First-principles data

HSE06 run on TiTaNiAu [P4mm], (110) surface, 9.0 Å film finished: theoretical electronic band gap = 0.0 eV
PET-OMAD-S (machine-learned potential) run on monoclinic Au6AgIn3 intermetallic [P2_1/m] finished: enthalpy of formation = -0.1 eV per atom
r²SCAN run on triclinic Al2As6BGa3 [P1], Si_Al defect (site 1 of 2), 1 in 4 finished: ΔE_sub = 1.9 eV
r²SCAN+rVV10 run on monoclinic ordered WSe0.5Te1.5 [P2/m], sheet, 4 layers finished: ⟨d_NN⟩ = 2.628 Å, thickness t measured between outermost atomic centres = 24.58 Å, average layer-to-layer distance = 6.982 Å
PBEsol+SOC run on monoclinic lithium lanthanum ruthenium oxide LiLa2RuO6 [C2/m], Re_Ru defect, 1 in 4 (remark: not the ground state) finished: net spin magnetic moment per cell = 7.005 μ_B, largest local magnetic moment (spin contribution) = 1.644 μ_B, maximum absolute local orbital moment = 0.145 μ_B
SevenNet-0 (machine-learned potential) run on monoclinic Al2SSeTe [Cc] finished: enthalpy of formation = -0.9 eV per atom
HSE06 run on cubic thallium hexafluorogermanate [Fm-3m], (110) surface, 6.0 Å film finished: electron affinity (EA) = 2.5 eV
BEEF-vdW run on orthorhombic Nb11Mo intermetallic [Cmmm], (010) surface, 6.9 Å film finished: theoretical electronic band gap = 0.0 eV
LC-ωPBE run on orthorhombic ordered FrZn0.5Cd0.5Sb [Amm2] finished: cell volume per atom = 38 Å³ per atom
HSE06 run on triclinic ordered LiCdInTe2.5Se0.5 [P1] finished: average distance from Te to its 4 nearest neighbors = 2.816 Å
AM05 run on trigonal titanium indium nitride Ti6In2N [P-3m1], v_In⁰ defect, 27-atom cell, from the pure elements (remark: doubtful: it includes the strain energy of another functional's geometry) finished: formation enthalpy = 4.2 eV
PBEsol run on Ga7AlAsSb7 [R3m], neutral Sb vacancy (site 2 of 7), 48-atom cell, from the pure elements (remark: doubtful) finished: formation enthalpy = 2.6 eV
BEEF-vdW run on HgI2, Al substituting for Hg in a sheet, 1 in 8 finished: theoretical largest gap near E_F = 1.599 eV, theoretical E_gap (HOMO-LUMO) = 0.000 eV
r²SCAN run on SrCaAg [C2/m], (110) surface, 8.1 Å film finished: WF = 2.5 eV
HSE06 run on monoclinic ruthenium oxide Ru2O5 [C2/c], S_O defect (site 2 of 3), 1 in 20 (remark: doubtful: it includes the strain energy of another functional's geometry) finished: ΔE_sub = 0.1 eV
HSE06 run on trigonal mercury bismuth arsenide HgBiAs [P3m1], v_Hg⁰ defect, 27-atom cell, from the pure elements (remark: doubtful: it includes the strain energy of another functional's geometry) finished: formation enthalpy = 0.1 eV